{"formula": "TiTaMo₃(1 1 0) surface", "sg": "Fmm2", "case": "10.4 Å thin film", "xc": "r2SCAN+SOC", "remark": "doubtful: it includes the strain energy of another functional's geometry", "surface energy per unit area [J/m2]": 2.95}
{"formula": "NbTeI₃", "sg": "P2/c", "xc": "LDA", "hole conductivity effective mass (directional harmonic mean) [m0]": 1.214}